[DFT-PBEsol] cubic Laves phase Cr2Ta: calculated energy band gap = 0.00 eV